Q: What does SCAN give for AlGaTe5 (Cmc21) (remark: doubtful: it includes the strain energy of another functional's geometry)?
A: The mixing energy relative to Ga2Te5 and Al2Te5 in the Cmc21 structure is -0.561 meV/atom.

Task: estimate the r²SCAN+SOC result for NbMnFeAl (#216).
Answer: magnetic moment 1.12 μ_B/atom

Q: What does WC give for the (100) face of CaCu2As2 (#129) (8.2 Å film) (remark: doubtful: it includes the strain energy of another functional's geometry)?
A: The γ_surf is 1.00 J/m².

Q: What does HSE12 give for the (110) surface of Au2Zn2Al (Cmc21) (12.5 Å film) (remark: doubtful: it includes the strain energy of another functional's geometry)?
A: The γ_surf is 1.08 J/m².

Q: What does HSE give for CaAl2Se4 (#66)?
A: The calculated largest spacing between adjacent energy levels near the Fermi level is 3.899 eV and the calculated HOMO-LUMO gap is 3.899 eV.

Task: estimate the r²SCAN+D3(BJ) result for the (010) face of In5NP3As (#8) (8.1 Å film).
Answer: γ_surf 0.79 J/m²

Task: estimate the HISS result for the (11-20) surface of SrCu2Se2 (P-3m1) (4.1 Å film).
Answer: E_vac − E_VBM 4.69 eV

Task: estimate the SevenNet-l3i5 (machine-learned potential) result for a substitutional Zn impurity at the Fe site in Fe2AlGe (#225) (1 in 16).
Answer: ΔE_sub 1.15 eV

Task: estimate the GGA-PBEsol result for a substitutional Fe impurity at the Co site in NbRhCo4 (#216) (1 in 16).
Answer: density of states within about 0.4 eV of the Fermi energy 1.281 states/eV per atom, spin polarisation near the Fermi level -49.51 %, cell spin magnetic moment 23.26 Bohr magnetons and largest local magnetic moment (spin contribution) 2.261 Bohr magnetons

Q: What does GAM give for the (11-20) surface of Ni5Cu (P-6m2) (7.4 Å film)?
A: The magnetic moment is 0.55 μ_B/atom.

Q: What does PET-OMat-S (machine-learned potential) give for ZrMnZn3Cu (#160)?
A: The K0 is 100 GPa.

Task: estimate the rMS-RPBEl result for the (110) surface of FePd2Au (P4/mmm) (7.8 Å film).
Answer: calculated band gap 0.00 eV

Q: What does GGA-PBEsol give for a substitutional Ru impurity at the In site (site 3 of 4) in In4AlP4As (#44) (1 in 20) (remark: doubtful: the moment doesn't fit the electron count, so bands are partly filled on this k-mesh)?
A: The cell spin magnetic moment is 0.852 Bohr magnetons and the largest local magnetic moment (spin contribution) is 0.272 Bohr magnetons.

Task: estimate the GGA-PBEsol result for FeGe2 (#136).
Answer: atomic volume 16.2 Å3/atom

Task: estimate the HSE result for B-type Sc2O3 (C2/m).
Answer: calculated largest spacing between adjacent energy levels near the Fermi level 5.209 eV and calculated HOMO-LUMO gap 5.209 eV
Measurements on Sc2O3 (Ia-3) find a band gap of 6.0 eV (approximate).

Q: What does r²SCAN give for the (100) face of Ag3Sn (#44) (6.3 Å film)?
A: The density of states within about 0.2 eV of the Fermi energy is 0.272 states/eV per atom.

Q: What does HSE give for a neutral Se-on-Hg antisite (site 1 of 4) in MgHg4SeTe4 (Imm2) (30-atom cell)?
A: The calculated largest spacing between adjacent energy levels near the Fermi level is 0.952 eV and the calculated HOMO-LUMO gap is 0.952 eV.

Task: estimate the GGA-PBEsol result for SrPd4Bi2 (#140).
Answer: density of states within about 0.4 eV of the Fermi energy 0.491 states/eV per atom

Task: estimate the DFT-LDA result for a neutral Ag antisite on the In site (site 1 of 2) in AgIn (#191) (36-atom cell, In-rich) (remark: doubtful: it includes the strain energy of another functional's geometry).
Answer: ΔEf 0.66 eV

Q: What does HSE give for Hf4Zr4Ir4CoNi3 (#215)?
A: The atomic volume is 17.0 Å3/atom.

Task: estimate the DFT-LDA result for a substitutional Pd impurity at the Ta site in orthorhombic LaTaO4 (25% Pd) (remark: doubtful: the cells may be in different spin or electronic states, so their differences needn't come from the stated change).
Answer: largest local magnetic moment (spin contribution) 0.315 Bohr magnetons

Q: What does BLYP give for the (100) surface of Ta2Ni3 (P4/nmm) (4.7 Å film) (remark: doubtful: it includes the strain energy of another functional's geometry)?
A: The γ_surf is 2.52 J/m².

Q: What does GGA-PBEsol give for LaInO (P4/nmm)?
A: The atomic volume is 23.1 Å3/atom.

Q: What does GGA-PBEsol give for the (110) surface of TiSe (Pnma) (7.5 Å film)?
A: The workfunction is 3.88 eV.

Q: What does v2-sregTM give for a neutral vanadium antisite on the Ag site in V2PdAgS4 (#164) (32-atom cell)?
A: The density of states within about 0.4 eV of the Fermi energy is 0.509 states/eV per atom, the spin polarisation near the Fermi level is 14.33 %, the cell spin magnetic moment is 3.43 Bohr magnetons and the largest local magnetic moment (spin contribution) is 2.743 Bohr magnetons.

Q: What does r²SCAN give for the (001) face of Ti3W (#63) (4.4 Å film)?
A: The workfunction is 4.05 eV.

Q: What does r²SCAN+SOC give for a substitutional Sc impurity at the Y site in Y3Fe4Si4 (#121) (1 in 9)?
A: The density of states within about 0.4 eV of the Fermi energy is 0.810 states/eV per atom.

Q: What does GGA-PBEsol give for a neutral In-site vacancy (site 3 of 5) in In5Al3P8 (#8) (32-atom cell) (remark: doubtful: the moment doesn't fit the electron count, so bands are partly filled on this k-mesh)?
A: The calculated largest spacing between adjacent energy levels near the Fermi level is 1.080 eV and the calculated HOMO-LUMO gap is 0.000 eV.

Task: estimate the PET-OMAD-S (machine-learned potential) result for alpha-MgAgSb.
Answer: formation energy -0.24 eV/atom

Q: What does HSE give for Fe3Al4 (#139)?
A: The calculated band gap is 0.00 eV.

Task: estimate the GGA-PBEsol result for Pt at a substitutional site in fcc Ag (6.25% Pt).
Answer: density of states within about 0.4 eV of the Fermi energy 0.277 states/eV per atom

Q: What does r²SCAN give for a neutral Si vacancy (site 1 of 4) in CaY3Si8 (P-4m2) (24-atom cell, from the pure elements) (remark: doubtful)?
A: The ΔEf is -0.54 eV.